Calculated properties

PET-OMat-S (machine-learned potential) run on monoclinic potassium trifluorochromate(II), -2.4% (001) biaxial strain finished: energy difference ΔE with respect to the unstrained lattice = 6.271 meV atom⁻¹, half-trace of the in-plane stress tensor (compression negative) = -2.797 GPa
PET-OMAD-S (machine-learned potential) run on In2GaAlN4 (P3m1), +1% biaxial strain in the (11-20) plane finished: energy difference ΔE with respect to the unstrained lattice = 2.412 meV atom⁻¹, half-trace of the in-plane stress tensor (compression negative) = 2.897 GPa
SevenNet-l3i5 (machine-learned potential) run on CoTiO2Br2, two-dimensional crystal, in-plane uniaxial ε = -1%, ⊥ shortest lattice translation finished: energy difference ΔE with respect to the unstrained lattice = 0.809 meV atom⁻¹, uniaxial stress (tension positive) = -1.183 N/m
PBE+D3(BJ) run on Sn3ZnO4 (Pmm2), -2.25% biaxial strain in the (001) plane finished: energy difference ΔE with respect to the unstrained lattice = 9.165 meV atom⁻¹, half-trace of the in-plane stress tensor (compression negative) = -3.669 GPa
PBE+D3(BJ) run on Na2Sb2TeSe3 (Pm), -3% biaxial strain in the (001) plane, other dimensions held finished: energy difference ΔE with respect to the unstrained lattice = 16.30 meV atom⁻¹, half-trace of the in-plane stress tensor (compression negative) = -3.531 GPa
SCAN run on cubic potassium metatantalate, -2.4% (001) biaxial strain finished: energy difference ΔE with respect to the unstrained lattice = 24.81 meV atom⁻¹, half-trace of the in-plane stress tensor (compression negative) = -14.65 GPa
DFT-LDA run on cubic perovskite caesium calcium fluoride, +1% (001) biaxial strain finished: energy difference ΔE with respect to the unstrained lattice = 1.550 meV atom⁻¹, half-trace of the in-plane stress tensor (compression negative) = 1.394 GPa
DFT-LDA run on CuPt-ordered InGaP2 (R3m), +2% biaxial strain in the (0001) plane finished: energy difference ΔE with respect to the unstrained lattice = 8.986 meV atom⁻¹, half-trace of the in-plane stress tensor (compression negative) = 3.085 GPa
MACE-MPA-0+D3(BJ) (machine-learned potential) run on Cs2Sn2Br3I3 (Pmmm), under biaxial strain of +1.5% in the (001) plane, other dimensions fixed finished: energy difference ΔE with respect to the unstrained lattice = 3.186 meV atom⁻¹, half-trace of the in-plane stress tensor (compression negative) = 0.755 GPa
PET-MAD-S 1.6 (machine-learned potential) run on SnSiO4 (Cmmm), -1% (001) biaxial strain finished: energy difference ΔE with respect to the unstrained lattice = 2.828 meV atom⁻¹, half-trace of the in-plane stress tensor (compression negative) = -4.662 GPa
PET-MAD-S 1.6 (machine-learned potential) run on diamond (carbon), -0.5% (001) biaxial strain finished: energy difference ΔE with respect to the unstrained lattice = 1.038 meV atom⁻¹, half-trace of the in-plane stress tensor (compression negative) = -5.770 GPa
PET-OMAD-S (machine-learned potential) run on LiAg3Cl2Br2 (P4mm), +2% uniaxial strain along [100], other dimensions held finished: energy difference ΔE with respect to the unstrained lattice = 1.564 meV atom⁻¹, uniaxial stress (tension positive) = 1.150 GPa
SevenNet-0 (machine-learned potential) run on WN (P63/mmc), +2.25% uniaxial strain along [1-100] finished: energy difference ΔE with respect to the unstrained lattice = 5.081 meV atom⁻¹, uniaxial stress (tension positive) = 7.037 GPa
MACE-MPA-0 (machine-learned potential) run on Ag2TaNbO6 (R3), +3% biaxial strain in the (0001) plane finished: energy difference ΔE with respect to the unstrained lattice = 14.26 meV atom⁻¹, half-trace of the in-plane stress tensor (compression negative) = 5.555 GPa
r2SCAN meta-GGA run on La2Y2Lu2O9 (P3m1), -2.4% uniaxial strain along [0001] finished: energy difference ΔE with respect to the unstrained lattice = 2.900 meV atom⁻¹, uniaxial stress (tension positive) = -2.695 GPa
DFT (PBE) run on Na2TaNbO6 (sodium tantalum niobium oxide) (R3), -1% (0001) biaxial strain finished: energy difference ΔE with respect to the unstrained lattice = 2.566 meV atom⁻¹, half-trace of the in-plane stress tensor (compression negative) = -2.879 GPa